When an isolated Ti adatom on Mo(110) under 3% biaxial compressive strain is calculated with r²SCAN+rVV10, the d(ad–Mo), shortest, most stable site is 2.54 angstrom, the height h at the preferred adsorption site, above the top atom of the clean surface is 2.01 angstrom, the Bader charge q in the most favorable site is 0.79 e and the magnitude of the Hirshfeld atomic spin population N↑ − N↓ of the adatom at the minimum-energy site is 1.16 μ_B.

When a single Co adatom on two layers of pseudomorphic Mo on Ru(0001) is calculated with r²SCAN+rVV10 (remark: functionals disagree on its spin; the added element's arrangement is assumed), the d_min(adatom–Mo) at the saddle point of the lowest-energy hopping path is 2.39 angstrom, the height above the topmost atom of the clean surface at the saddle point of the lowest-barrier hop is 1.88 angstrom, the Bader charge at the saddle point for the most favorable hop is -0.09 e and the absolute Hirshfeld spin moment of the adatom at the saddle point of the easiest hop is 2.00 μ_B.